Calculated properties

| formula | symmetry | system | method | remark | result |
|---|---|---|---|---|---|
| initially bare wurtzite ZnO(10-10), after adsorbing 11.9 H per nm² | - | removal of one surface atom as H2O(g), 1.34 nm² cell | RPBE//r2SCAN+rVV10 | not checked against measurements; a rebuilt layer, which a real surface needn't reach; an upper bound | removal energy at the easiest site found, with any ligands taken from the surface 1.25 eV |
| acetylacetone (enol) adsorbed on Si(100)-(2×1), with one Br on each dimer atom | - | coverage 0.85 per nm², intact | r2SCAN+rVV10 | not checked against measurements | adsorption energy (negative if bound) -0.47 eV |
| amorphous SiO2 surface with an OH density of 4.1 nm⁻² | - | etch step (*O)2Si(OH)2 + HF(g) + H2O(g) → (*O)SiF(OH)2 + *OH + H2O(g) (HF breaking the Si-O back bond, with H2O as the proton's relay), at a site where one Si atom starts bonded to O at 1.60, O at 1.63, O at 1.64, O at 1.64 Å, 1.45 nm² cell | ωB97M-V//r2SCAN+rVV10 with a CCSD(T) cluster correction | r2SCAN+rVV10 missed its lab check on barriers; one patch of a glass that a learned potential made; one site of one small amorphous model; the surface is metastable, as it has a lower form | intrinsic activation energy (relative to the adsorbed reactant) 0.92 eV; TS energy relative to separated reactants -0.31 eV; reverse activation barrier relative to the adsorbed products 0.78 eV |
| bulk AlP (F-43m) in which 1.56% of the phosphorus sites are occupied by tellurium (impurity density 3.8×10²⁰ cm⁻³) | - | periodic array of neutral dopants, at the undoped r2SCAN lattice, no spin-orbit coupling | TASK on r2SCAN geometries | the same calculation in HSE06 missed its lab check | optical effective mass m*_opt from rigidly filling the undoped host's conduction band with as many electrons 0.374 m_0; unscreened plasmon energy of the undoped host at matched electron density in the rigid-band approximation (RBA) 1.18 eV |
| vanadium aluminum carbide (V2AlC) | P63/mmc | vacancy-assisted Fe migration, on Al's site, paired with a vacancy of Al | r2SCAN | not checked against measurements | E_b(solute–vacancy), with E_b > 0 for attraction -0.08 eV |
| CuZn | Pm-3m | in tension along [111], other stresses relaxed | r2SCAN | past the first instability in r2SCAN | lowest vibrational frequency of a small supercell strained 5% in tension (rigid translations removed, imaginary shown as negative) -0.69 THz; lowest vibrational frequency of a small supercell strained 10% in tension (rigid translations removed, imaginary shown as negative) -1.37 THz; lowest vibrational frequency of a small supercell strained 15% in tension (rigid translations removed, imaginary shown as negative) -1.81 THz |
| 3C-SiC | F-43m | C on Si's site next to a vacancy of Si, 3C polytype, charge -1, spin 3/2, about Cs symmetry, nucleus: C with 3 Si at 1.83 Å, 3.62 Å from the atom with the most spin | r2SCAN on HSE06 geometries | - | net spin within the atom's Voronoi cell 0.560 electrons |
| wurtzite GaN | P63mc | As on N's site next to Li on Ga's site, charge +1, spin 1/2, about C1 symmetry, nucleus: Ga with 4 N at 1.93 to 1.97 Å and 1 Li at 2.58 Å, 4.12 Å from the atom with the most spin | HSE06 | a lower, rearranged state exists; the isotropic part lacks core polarization | ⁶⁹Ga A-tensor eigenvalue of least magnitude -19.9 MHz; ⁶⁹Ga A-tensor eigenvalue of intermediate magnitude -24.9 MHz; largest-magnitude principal value of the ⁶⁹Ga hyperfine tensor -26.0 MHz |